- β-Si3N4(0001) slab terminated by 6.0 NH2 and 6.0 NH per square nanometer of surface, Si atom (in ClHSi; bonded to H and Cl, and to N of the surface) of the adsorbed product of the step N-SiH2Cl* + H → N-SiHCl* + H2 (earlier: SiH2Cl2 binds at N-H and loses Cl as HCl), coverage 0.67 per nm²: r2SCAN ΔSCF on r2SCAN+rVV10 geometries (remark: not checked against measurements; the product may have lower forms; less sure, as electrons probably drifted into a level that the hole pulls down) Si 2p3/2 core-level shift relative to Si bonded to 2 H and 2 Cl in gas-phase SiH2Cl2 -3.39 eV, Si 2p3/2 binding energy shift due to final-state effects (reference: Si attached to 2 H and 2 Cl in an isolated SiH2Cl2 molecule) -1.68 eV
- hydroxylated α-Al2O3(0001) (15.3 bridging OH/nm²), Si atom (in Cl5Si2; bonded to 2 Cl and Si, and to 3 O of the surface) of the adsorbed product of the step O-H* + Si2Cl6 → O-Si(SiCl3)Cl2* + HCl (SiCl3 = trichlorosilyl), coverage 0.73 per nm²: r2SCAN ΔSCF on r2SCAN+rVV10 geometries (remark: not checked against measurements; the product may have lower forms) Si 2p3/2 binding energy shift relative to Si bonded to 3 Cl and Si in gas-phase Si2Cl6 -2.85 eV, Si 2p3/2 BE shift due to initial-state effects (ref. Si bound to 3 Cl and Si in Si2Cl6 vapour) -1.87 eV, relaxation contribution to the Si 2p3/2 chemical shift, referenced to silicon bonded to 3 Cl and one Si in the free Si2Cl6 molecule -0.98 eV
- silanol-terminated SiO2 (α-cristobalite, (101) face) with 4.9 single ≡Si–OH sites per nm², Si atom (in C3H7Cl2Si; bonded to C and 2 Cl, and to O of the surface) of the adsorbed product of the step O-H* + Si(nPr)Cl3 → O-Si(nPr)Cl2* + HCl, coverage 0.61 per nm²: PBEsol ΔSCF on r2SCAN+rVV10 geometries (remark: not checked against measurements; the product may have lower forms) core-level Si 2p3/2 binding-energy shift (relative to Si bonded to C and 3 Cl in gaseous Si(nPr)Cl3) -0.44 eV
- non-crystalline InGaZnO4 carrying 6.9 OH per nm² of surface, Si atom (in SiH3; bonded to 3 H, and to O of the surface) of the adsorbed product of the step O-H* + SiH3(NiPr2) → O-SiH3* + HNiPr2, coverage 0.86 per nm²: HSE06 ΔSCF on r2SCAN+rVV10 geometries (remark: not checked against measurements; one small patch, and a learned potential made the glass; the surface is metastable, as it has a lower form; the product may have lower forms) Si 2p3/2 XPS chemical shift vs. the Si atom bonded to 3 H and N in the free SiH3(NiPr2) molecule -0.34 eV
- hydroxylated monoclinic HfO2(-111) surface (2.3 terminal OH/nm², 2.3 bridging OH/nm²), Si atom (bonded to O and 3 C) of intact adsorbed SiMe3(OMe), coverage 0.76 per nm²: HSE06 ΔSCF on r2SCAN+rVV10 geometries (remark: not checked against measurements; at best metastable, as a reacted form is lower) core-level Si 2p3/2 binding-energy shift (relative to Si bonded to O and 3 C in gaseous SiMe3(OMe)) 0.26 eV
- bare (110) face of RuAl, Si atom (in ClSi; bonded to Cl, and to 2 Ru of the surface) of reacted SiH2Cl2 (split into ClSi (on Ru), 2 × H (on Ru) and Cl (on Al and Ru)), coverage 1.00 per nm²: PBEsol ΔSCF on r2SCAN+rVV10 geometries (remark: not checked against measurements; other products may be lower) Si 2p3/2 CLS (reference: Si bonded to 2 H and 2 Cl in SiH2Cl2 gas, adsorbate-free surface WF added) -4.04 eV
- Si(100)-(2×1), with one NH2 and one H on each dimer, and every NH2 on the same side of the row, Si atom (bonded to 2 H and 2 Cl, and to N of the surface) of intact adsorbed SiH2Cl2, coverage 0.85 per nm²: HSE06 ΔSCF on r2SCAN+rVV10 geometries (remark: not checked against measurements; at best metastable, as a reacted form is lower) Si 2p3/2 core-level shift relative to Si bonded to 2 H and 2 Cl in gas-phase SiH2Cl2 -2.79 eV
- bare C54-TiSi2(001), Si atom (bonded to H, and to 2 Si and 2 Ti of the surface) of intact adsorbed Si2H6, coverage 0.64 per nm²: RPBE ΔSCF on r2SCAN+rVV10 geometries (remark: not checked against measurements; the thin slab distorts; the surface is metastable, as it has a lower form; partly dissociated, with a bond stretched by over 18%; at best metastable, as a reacted form is lower) chemical shift of the silicon 2p3/2 binding energy relative to Si with 3 H and one Si as neighbours in Si2H6 vapour after adding the work function of the surface without adsorbate -3.07 eV
- bare Cu(111), Si atom (bonded to 4 H, and to 2 Cu of the surface) of intact adsorbed SiH4, coverage 1.14 per nm²: RPBE ΔSCF on r2SCAN+rVV10 geometries (remark: not checked against measurements) ΔBE(Si 2p3/2) vs. Si bonded to 4 H in gas-phase SiH4, after adding the work function Φ of the adsorbate-free surface -2.36 eV
- adsorbate-free Co (0001) facet, Si atom (bonded to N and 3 C) of intact adsorbed SiMe3(NMe2), coverage 1.19 per nm²: PBEsol ΔSCF on r2SCAN+rVV10 geometries (remark: not checked against measurements; the hole is probably overscreened in this small cell) core-level Si 2p3/2 binding-energy shift (relative to Si bonded to N and 3 C in gaseous SiMe3(NMe2), after adding the adsorbate-free surface's work function) 0.19 eV
- bare GaN(10-10), Si atom (in C3H9Si; bonded to 3 C, and to N of the surface) of the adsorbed product of the step SiMe3(NMe2) → SiMe3* + NMe2*, coverage 1.01 per nm²: r2SCAN ΔSCF on r2SCAN+rVV10 geometries (remark: not checked against measurements; the product may have lower forms) Si 2p3/2 XPS chemical shift vs. Si bonded to N and 3 C in gas-phase DMATMS -0.37 eV, initial-state part of the Si 2p3/2 shift (relative to Si bonded to N and 3 C in gaseous SiMe3(NMe2)) 1.03 eV, final-state (screening) part of the Si 2p3/2 shift (relative to Si bonded to N and 3 C in gaseous SiMe3(NMe2)) -1.40 eV
- pristine p(2×2)-reconstructed Ge(100) with buckled dimers, Si atom (in H8NSi3; bonded to 3 H and N; Si-N 1.75 Å) of reacted trisilylamine (split into H8NSi3 (on Ge) and H (on Ge)), coverage 0.78 per nm²: r2SCAN ΔSCF on r2SCAN+rVV10 geometries (remark: not checked against measurements; other products may be lower) Si 2p3/2 XPS chemical shift vs. the Si atom bonded to 3 H and N in the free SiH3(NSi2H6) molecule -1.04 eV, initial-state part of the Si 2p3/2 shift (relative to Si bonded to 3 H and N in gaseous SiH3(NSi2H6)) 0.74 eV, final-state (screening) part of the Si 2p3/2 shift (relative to Si bonded to 3 H and N in gaseous SiH3(NSi2H6)) -1.78 eV
- 0.25 ML O(hcp)/Ru(0001)-(2×2), Si atom (bonded to 3 H and N; Si-N 1.78 Å) of intact adsorbed trisilylamine, coverage 0.99 per nm²: r2SCAN ΔSCF on r2SCAN+rVV10 geometries (remark: not checked against measurements; at best metastable, as a reacted form is lower) Si 2p3/2 binding energy plus the adsorbate-free surface's work function, minus the 2p3/2 binding energy of Si bonded to 3 H and N in gaseous SiH3(NSi2H6) -0.86 eV, initial-state part of the Si 2p3/2 shift (relative to Si bonded to 3 H and N in gaseous SiH3(NSi2H6), after adding the adsorbate-free surface's work function) 0.94 eV, final-state (screening) part of the Si 2p3/2 shift (relative to Si bonded to 3 H and N in gaseous SiH3(NSi2H6), after adding the adsorbate-free surface's work function) -1.80 eV
- clean CoSi2(111) with the surface stacking sequence Si/Co/Si, Si atom (in SiH3; bonded to 3 H, and to Co of the surface) of reacted Si2H6 (split into SiH3 (on Co) and SiH3 (on Co and Si)), coverage 0.91 per nm²: RPBE ΔSCF on r2SCAN+rVV10 geometries (remark: not checked against measurements; other products may be lower) chemical shift of the silicon 2p3/2 binding energy relative to Si with 3 H and one Si as neighbours in Si2H6 vapour after adding the work function of the surface without adsorbate -2.19 eV
- bare Mo(110), Si atom (bonded to 4 Mo of the surface) of reacted SiH2I2 (split into Si (on Mo), 2 × H (on Mo) and 2 × I (on Mo)), coverage 0.89 per nm²: RPBE ΔSCF on r2SCAN+rVV10 geometries (remark: not checked against measurements; other products may be lower) Si 2p3/2 CLS (reference: Si bonded to 2 H and 2 I in SiH2I2 gas, adsorbate-free surface WF added) -5.14 eV
- bare (100) face of MgO, Si atom (in H9NSi3; bonded to 3 H and N) of reacted trisilylamine (rearranged), coverage 0.71 per nm²: PBEsol ΔSCF on r2SCAN+rVV10 geometries (remark: not checked against measurements; other products may be lower) Si 2p3/2 XPS chemical shift vs. the Si atom bonded to 3 H and N in the free SiH3(NSi2H6) molecule -2.05 eV